DFT results

Calculations on H2SO4 + Ga(OH)2(AsH2)(H2O) → S(O)2(OH)(OGa(OH)2(H2O)) + AsH3 in water (1 M in pure H2O, no dissociation, no explicit solvent waters) with PBE0-D3(BJ)/SMD//B3LYP-D4 (remark: checked against only a few measurements) yield a reaction free energy at 25 °C of -51.8 kJ/mol.